DFT results

Within Boltzmann equation in r2SCAN+U+rVV10, Ca2PN3 [Cmce] is found to have a share of the lattice thermal conductivity that is tunnelling between modes at 300 K by the Boltzmann equation in r2SCAN+U of 5.45 %, a lattice thermal conductivity in its worst direction at 300 K by the Boltzmann equation in r2SCAN+U of 6.98 W/(m K), a ratio of the best direction's lattice thermal conductivity to the worst's at 300 K by the Boltzmann equation in r2SCAN+U of 1.43, a mean width of the phonons, as a share of their frequency, at 300 K by the Boltzmann equation in r2SCAN+U of 1.30 % and a mean lattice thermal conductivity in r2SCAN+U with dispersion forces at 300 K of 8.19 W/(m K). The (0001) surface of PbSb2Te4 [R-3m] was studied in r2SCAN+rVV10, where its semilocal ionisation energy equals 4.80 eV and its semilocal electron affinity equals 4.33 eV. MnCoAl5 [Cmcm] was studied in r2SCAN meta-GGA, where its formation energy equals -0.3 eV per atom. Cs2AgSbCl6 double perovskite [Fm-3m] was studied in rev-vdW-DF2, where its magnetic moment equals 0.0 μB per atom.